Calculated properties

rock salt silver(I) chloride, (110) surface plane, 21.2 Å film by PBEsol -> mean nearest-neighbour distance 2.681 Å, separation of the film's two opposite outermost atomic planes 19.35 Å, minimum nearest-neighbour distance 2.608 Å
rhombohedral cadmium nickel selenide CdNiSe2 (space group R3m, #160), (11-20) surface plane, 4.1 Å film by PBE -> mean nearest-neighbour distance 2.351 Å, separation of the film's two opposite outermost atomic planes 3.204 Å, minimum nearest-neighbour distance 2.249 Å
ZrO2 (space group Pca21), (100) surface, 10.5 Å film by PBEsol (remark: doubtful: the cells may differ in a second way, such as a distortion that only some of them made, so their differences needn't come from the stated change) -> mean nearest-neighbour distance 2.022 Å, minimum nearest-neighbour distance 2.011 Å
Ru2GeSi (space group P21), (001) surface, 14.5 Å film by PBE -> mean nearest-neighbour distance 2.415 Å, separation of the film's two opposite outermost atomic planes 13.57 Å, minimum nearest-neighbour distance 2.336 Å